Simulation summary

Task: estimate the r2SCAN+rVV10 result for the (10-13) surface plane of CaAuAs (space group No. 194).
Answer: E_surf 0.95 J/m^2

Q: What does r2SCAN+rVV10 give for PtV2Te3 (space group No. 59)?
A: The magnetic moment is 0.00 μB per atom.

Q: What does r2SCAN meta-GGA give for Sr4ON2 (space group No. 194)?
A: The volume is 23.0 Å^3/atom.

Q: What does r2SCAN meta-GGA give for Mn4Ir3Ga (space group Pmmm)?
A: The bulk modulus is 177 GPa.